Calculated properties

Q: What does optB88-vdW//rev-vdW-DF2 give for Si$_{3}$H$_{8}$(a) → SiH$_{3}$SiH$_{2}$SiH$_{2}$(a) + H(a) on Si-terminated t-MoSi$_{2}$(112) predosed to a coverage of 8.1 Cl atoms/nm² (simulation cell of 1.24 nm² in the surface plane) (remark: the same calculation in rev-vdW-DF2 missed its lab check on clean surfaces' barriers; the layer has a lower arrangement that the search missed; the surface itself rearranges; the layer rearranges into a higher form than its reference, and a lower one may exist; may include a further rebuilding of the surface; it binds differently on the clean surface)?
A: The coverage-induced shift of the transition-state energy from its clean-surface value, both relative to the gas phase is 1.36 eV.

Q: What does rev-vdW-DF2 give for the reaction HCOOH* → HCO* + OH* on Ir(111) precovered with 2.5 Me-amd per nm² (1.61 nm² cell, Me-amd: N,N'-dimethylacetamidinate) (remark: this method missed its lab check on clean surfaces' barriers; it binds differently on the clean surface; the clean surface's cell may differ in width)?
A: The coverage-induced shift of the transition-state energy from its clean-surface value, both relative to the gas phase is -0.09 eV.